Calculated properties

DFT (PBEsol) predicts that delta-WN (#187) has a DOS within ~0.4 eV of EF of 0.509 states/eV per atom.

HSEsol+SOC predicts that PbAl₁₁Ru₂ (#1) (middle pair) (remark: doubtful: the average over energy may be far from the value at the Fermi level itself, and can even change the other way) has a DOS within ~0.4 eV of EF of 0.231 states/eV per atom.

hybrid DFT (HSE06) predicts that a Ta-for-Zr substitution in cubic Al₃Zr (sublattice concentration 1/8) has a DOS within ~0.4 eV of EF of 0.386 states/eV per atom.

rVV10 predicts that TaSnPt2Se8 (Pm) has a DOS within ~0.4 eV of EF of 0.299 states/eV per atom.

optB86b-vdW predicts that a neutral native P interstitial in Bi₂Hf₄AsP (#164) (calculated in a cell of 32 atoms) has a DOS within ~0.4 eV of EF of 0.354 states/eV per atom.

HSEsol predicts that a neutral Ga interstitial in Y3Ru3Ga8 (C2/m) (28-atom cell) has a DOS within ~0.4 eV of EF of 0.373 states/eV per atom.

GFN1-xTB (tight binding) predicts that a P-for-S substitution (site 2 of 4) in SnMo₃S₄Se₄ (#156) (sublattice concentration 1/12) has a DOS within ~0.4 eV of EF of 0.359 states/eV per atom.

HSE12s predicts that Pd substituting for Ni (site 1 of 2) in Hf2ZrNi2Si3 (C2/m) (1 in 12) has a DOS within ~0.4 eV of EF of 0.371 states/eV per atom.

optB88-vdW predicts that GaNb₂C MAX phase (#194) has a DOS within ~0.4 eV of EF of 0.425 states/eV per atom.

DFT (PBEsol) gives a neutral Rh-on-Pt antisite in FeRh2Pt (P4/mmm) (32-atom cell) a DOS within ~0.4 eV of EF of 1.008 states/eV per atom, a spin polarization near the Fermi level of 10.18 %, a total spin magnetic moment of the cell of 30.99 μB and a highest spin magnetic moment among all atomic sites of 3.118 μB.

DFT (r2SCAN) gives IrTiSi (#62) a DOS within ~0.4 eV of EF of 0.609 states/eV per atom.

hybrid DFT (HSE06) gives the neutral Sn vacancy in SnInAg₅ (#123) (calculated in a cell of 28 atoms) (remark: doubtful) a DOS within ~0.4 eV of EF of 0.317 states/eV per atom.

DFT (r2SCAN) predicts that a vanadium-for-Nb substitution (next to 12 Co, 1 Nb and 3 W) in Co₈WNb₂Ta (#156) (sublattice concentration 1/6) has a DOS within ~0.4 eV of EF of 1.417 states/eV per atom.

MGGAC gives Sc4RuAg3 (P4/mmm) a DOS within ~0.4 eV of EF of 0.728 states/eV per atom.

BEEF-vdW predicts that a Si-for-Ge substitution in ZnCu₂GeS₂Te₂ (#42) (sublattice concentration 1/4) has a DOS within ~0.4 eV of EF of 0.136 states/eV per atom.

revTPSS predicts that the neutral Hf vacancy in Zr₂Hf₂CN₃ (#166) (calculated in a cell of 32 atoms) has a DOS within ~0.4 eV of EF of 0.234 states/eV per atom.